[HSE06@PBE] monoclinic hafnium chloride HfCl4 (P2/c): calculated smallest direct gap = 5.408 eV
[HSE06@PBE] tetragonal Ga4SbAs2P (P-42m): calculated smallest direct gap = 0.828 eV
[rSCAN] GeTe, sheet, -1% in-plane biaxial strain: calculated smallest direct gap = 0.964 eV
[WC] trigonal Al2PAs (P3m1), under biaxial strain of +2% in the (0001) plane: calculated smallest direct gap = 1.503 eV